{"compound": "β-silicon nitride", "system": "(0001) facet, 4.4-Å-thick slab", "lab value": "Si3N4 (amorphous): electron affinity = 2.1 eV", "method": "HSE06@PBE", "electron affinity χ [eV]": 4.1}
{"compound": "RbAuI3", "space_group": "C2/m", "system": "(010) surface, 11.8 Å film", "method": "r2SCAN meta-GGA", "average nearest-neighbor distance [Å]": 2.851, "film thickness t from the outermost nuclear positions [Å]": 11.70, "smallest interatomic separation [Å]": 2.577}